We ran r²SCAN on orthorhombic Pt₂La₅Si₂ (space group Cmce) and found that its states at Fermi level with spin-orbit coupling is 0.87 per eV per atom and its cohesive energy with spin-orbit coupling is 5.23 eV/atom.

We ran r²SCAN on tetragonal Al₂AgLa₃ (space group P4/mmm) and found that its colour CIELAB (L*) is 82, its colour CIELAB (a*) is 2, its colour CIELAB (b*) is -1 and its colour CIELAB (C*) is 2.